Simulation summary

Calculations on ordered K2Te0.5Se0.5 in P4/mmm with r2SCAN+rVV10 yield a net moment of 0.00 μB per atom.